Computed values

We ran RPBE on LuYIr₆B₃C (space group P-6m2) (remark: doubtful: the cell and its end members may not have kept one structure) and found that its formation energy referenced to the P6/mmm phases of LuYIr₆B₄ and LuYIr₆C₄ is -6.361 meV atom⁻¹.